Calculated properties

At the r2SCAN level, orthorhombic Ag6LaCa5 [Cmmm] shows a ρλ product along the least favorable axis of 16.7 ×10⁻¹⁶ Ω m².

At the r2SCAN level, tetragonal Pd4Ni [I4/mmm] shows an ε2^inter(3 eV) of 9.4 and an ε2^inter(5 eV) of 5.1.

According to r2SCAN, orthorhombic Al2Ag2CuCa [Cmmm] has an elastic stiffness C11 of 135 GPa, an elastic stiffness C12 of 46.9 GPa, an elastic stiffness C13 of 48.6 GPa, an elastic stiffness C22 of 142 GPa, an elastic stiffness C23 of 58.8 GPa and an elastic stiffness C33 of 171 GPa.

At the r2SCAN level, orthorhombic Li2O2 [Cmce] shows a me* along c of 0.98 mₑ, an effective mass of electrons along the crystallographic b axis of 2.0 mₑ and an effective electron mass in the a direction of 3.1 mₑ.